{"compound": "Ni3S2", "space_group": "R32", "system": "(0001) surface, 14.0 Å film", "method": "DFT-PBEsol", "density of states N(E) averaged over approximately EF ± 0.2 eV [states/eV per atom]": 0.719}
{"compound": "MgIn5 (10-10) surface", "space_group": "P-62m", "system": "d_slab = 5.0 Å", "method": "DFT-PBE", "remark": "doubtful: the k-mesh, or the interpolation on it, may be too coarse", "density of states N(E) averaged over approximately EF ± 0.2 eV [states/eV per atom]": 0.729}
{"compound": "tetragonal Mn2As", "space_group": "P4/nmm", "system": "(001) surface, 19.0 Å film", "method": "DFT-r2SCAN", "density of states N(E) averaged over approximately EF ± 0.2 eV [states/eV per atom]": 0.590, "spin polarization near the Fermi level [%]": -15.77, "highest spin moment of any atom [μ_B]": 3.898}
{"compound": "PdNi2 (001) surface", "space_group": "C2/c", "system": "d_slab = 10.5 Å", "method": "vdW-DF", "density of states N(E) averaged over approximately EF ± 0.2 eV [states/eV per atom]": 1.635, "spin polarization near the Fermi level [%]": -80.71, "highest spin moment of any atom [μ_B]": 0.778}
{"compound": "ScNb2VB4 (010) surface", "space_group": "Amm2", "system": "d_slab = 6.6 Å", "method": "RPBE", "density of states N(E) averaged over approximately EF ± 0.2 eV [states/eV per atom]": 0.702}
{"compound": "ordered Ge0.5SiSn0.5C", "space_group": "P3m1", "method": "PBE+D3(BJ)", "density of states N(E) averaged over approximately EF ± 0.2 eV [states/eV per atom]": 0.129}
{"compound": "Heusler LiNi2Sn (110) surface", "system": "d_slab = 8.5 Å", "method": "DFT-PBE", "density of states N(E) averaged over approximately EF ± 0.2 eV [states/eV per atom]": 0.564}
{"compound": "Ni2Cu2Al3", "space_group": "C2/m", "system": "(001) surface, 17.6 Å film", "method": "DFT-PBE", "density of states N(E) averaged over approximately EF ± 0.2 eV [states/eV per atom]": 0.394}
{"compound": "ordered Hf0.5Ti0.5Si", "space_group": "Pmn21", "method": "DFT-PBEsol", "density of states N(E) averaged over approximately EF ± 0.2 eV [states/eV per atom]": 0.270}
{"compound": "HfZrSi2", "space_group": "Pmn21", "system": "(100) surface, 7.5 Å film", "method": "DFT-PBE", "density of states N(E) averaged over approximately EF ± 0.2 eV [states/eV per atom]": 0.451}
{"compound": "TiS", "space_group": "P63/mmc", "system": "(10-10) surface, 5.6 Å film", "method": "DFT-PBEsol", "density of states N(E) averaged over approximately EF ± 0.2 eV [states/eV per atom]": 0.653}
{"compound": "ZrCuInBi", "space_group": "P4/nmm", "system": "(100) surface, 6.3 Å film", "method": "DFT-PBE", "density of states N(E) averaged over approximately EF ± 0.2 eV [states/eV per atom]": 0.618}
{"compound": "MnCoP", "space_group": "Pnma", "system": "(010) surface, 6.8 Å film", "method": "DFT-PBEsol", "density of states N(E) averaged over approximately EF ± 0.2 eV [states/eV per atom]": 0.666, "spin polarization near the Fermi level [%]": -15.02, "highest spin moment of any atom [μ_B]": 3.003}
{"compound": "Hf2ZrC3 (10-10) surface", "space_group": "P-3m1", "system": "d_slab = 8.6 Å", "method": "optB88-vdW", "density of states N(E) averaged over approximately EF ± 0.2 eV [states/eV per atom]": 0.653}
{"compound": "WMoC (001) surface", "space_group": "P21212", "system": "d_slab = 6.0 Å", "method": "DFT-PBEsol", "density of states N(E) averaged over approximately EF ± 0.2 eV [states/eV per atom]": 0.679}
{"compound": "WMo2Si6 (010) surface", "space_group": "Immm", "system": "d_slab = 7.8 Å", "method": "PW91", "density of states N(E) averaged over approximately EF ± 0.2 eV [states/eV per atom]": 0.512}
{"compound": "LuAuSn (110) surface", "space_group": "F-43m", "system": "d_slab = 7.0 Å", "method": "DFT-PBEsol", "density of states N(E) averaged over approximately EF ± 0.2 eV [states/eV per atom]": 0.944}
{"compound": "NbMo (100) surface", "space_group": "Cmmm", "system": "d_slab = 9.6 Å", "method": "DFT-PBEsol", "density of states N(E) averaged over approximately EF ± 0.2 eV [states/eV per atom]": 1.268}
{"compound": "Th2Al", "space_group": "I4/mcm", "method": "DFT-PBEsol", "density of states N(E) averaged over approximately EF ± 0.2 eV [states/eV per atom]": 0.992, "arithmetic mean of the Voigt and Reuss shear moduli [GPa]": 28.89, "E_VRH [GPa]": 76.54, "elastic stiffness coefficient c11 [GPa]": 103.0, "elastic stiffness coefficient c12 [GPa]": 52.86, "elastic stiffness coefficient c13 [GPa]": 64.55}
{"compound": "AlCu (100) surface", "space_group": "C2/m", "system": "d_slab = 12.9 Å", "method": "DFT-PBE", "density of states N(E) averaged over approximately EF ± 0.2 eV [states/eV per atom]": 0.295}
{"compound": "L11 CuNi (11-20) surface", "system": "d_slab = 5.0 Å", "method": "DFT-r2SCAN", "remark": "doubtful", "density of states N(E) averaged over approximately EF ± 0.2 eV [states/eV per atom]": 1.282}
{"compound": "MoReS4", "space_group": "Pm", "system": "sheet, 1 layer", "method": "LDA+SOC", "density of states N(E) averaged over approximately EF ± 0.2 eV [states/eV per atom]": 0.500}
{"compound": "PbSi2Ge3 (11-20) surface", "space_group": "P3m1", "system": "d_slab = 4.1 Å", "method": "DFT-PBEsol", "density of states N(E) averaged over approximately EF ± 0.2 eV [states/eV per atom]": 0.477}
{"compound": "WMoGe2Si2", "space_group": "C2/m", "method": "DFT-PBEsol", "density of states N(E) averaged over approximately EF ± 0.2 eV [states/eV per atom]": 0.158}